Calculated properties

formula & symmetry & theory & result \\
\hline
titanium oxide (Ti$_3$O) & Cmmm & HSEsol & lowest zone-centre optic mode frequency (negative when imaginary) 186.1 cm-1 \\
lutetium indium gallium nitride (LuInGa$_2$N$_4$) & P3m1 & PBEsol & harmonic average of the effective mass of holes over crystal directions 0.686 m_0; G$_{Hill}$ 55.72 GPa; isotropic Young's modulus in the Voigt–Reuss–Hill (VRH) scheme 148.6 GPa; C$_{11}$ 239.4 GPa; C$_{12}$ 101.1 GPa \\